We ran r2SCAN on ZrTiB4 (space group Pmmm) and found that its calculated band gap is 0.00 eV.
We ran DFT (HSE06) on FeF2 (space group Pbca) (start: HSE06) and found that its band gap of the HSE06 run from which G0W0 starts is 3.70 eV.
When Mg2TaN3 (space group Cmc2_1) is calculated with HSE06, the calculated least direct gap is 4.38 eV, the density is 5.71 g/cm³ and the energy above competing phases is 60 meV/atom.
When KPbVO4 (space group P-3m1) is calculated with r2SCAN, the net magnetic moment is 0.00 μB/atom.
We ran r2SCAN+U on Sr4Co3O9 (space group Cm) and found that its volume is 12.7 Å³/atom.
We ran PBEsol on Cs4Cu2O3 (space group Imm2) and found that its formation energy is -0.97 eV/atom.
We ran r2SCAN+rVV10 on Tl3Cu2O4Br (space group P4/mmm) and found that its calculated band gap is 0.37 eV.
When double perovskite La2NiTiO6 is calculated with r2SCAN+U, the density is 6.55 g/cm³ and the energy above competing phases is -28 meV/atom.
When rhombohedral BaTiO3 is calculated with derived from the RPA on formation and cohesion (on PBEsol's orbitals), the formation energy per O atom by the RPA is -5.55 eV.
When Mn2VReO6 (space group P2_1/c) is calculated with r2SCAN, the density is 7.11 g/cm³, the cohesive energy is 5.58 eV/atom and the states at Fermi level is 0.03 per eV per atom.
We ran r2SCAN+rVV10 on Rb2VRu3As4 (space group P42/mcm) and found that its formation energy is -0.46 eV/atom.
When Y2HfO5 (space group C2/m) is calculated with HSE06, the calculated least direct gap is 5.17 eV and the density is 6.67 g/cm³.
When Sr3Ir2O9 (space group R-3m) is calculated with r2SCAN+rVV10, the density is 7.53 g/cm³, the energy above competing phases is -4 meV/atom and the cohesive energy is 5.28 eV/atom.
When LaAuAs2 (space group P4/nmm) is calculated with PBE, the net magnetic moment is 0.00 μB/atom.
We ran r2SCAN on Ti5CuSb3 (space group P63/mcm) and found that its volume is 17.5 Å³/atom.
We ran r2SCAN on Gd6InSn (space group Fm-3m) and found that its density is 8.41 g/cm³, its energy above competing phases is -6 meV/atom, its cohesive energy is 4.19 eV/atom and its states at Fermi level is 0.59 per eV per atom.
We ran r2SCAN+rVV10 on TlAg2I3 (space group P-4m2) and found that its volume is 35.1 Å³/atom.
When Cs2TiSiS5 (space group P-1) is calculated with r2SCAN+rVV10, the volume is 32.2 Å³/atom.
When NaAgO2 (space group C2/m) is calculated with r2SCAN, the density is 5.24 g/cm³, the energy above competing phases is 23 meV/atom and the cohesive energy is 3.20 eV/atom.
We ran a fit to the RPA's screening (on r2SCAN's bands) on CsSnBrCl2 perovskite (space group P4/mmm) and found that its inverse range of the screening is 1.06 Å⁻¹.
When FeTa2Se6 (space group P-31m) is calculated with r2SCAN+rVV10, the volume is 22.4 Å³/atom.
We ran r2SCAN on Dy4N2Se3 (space group C2/m) and found that its volume is 22.8 Å³/atom.
When GdRuGe (space group Pnma) is calculated with r2SCAN, the formation energy is -0.71 eV/atom.
We ran r2SCAN+D4 on C5H8O4Se2 (space group P1) and found that its formation energy is -0.38 eV/atom.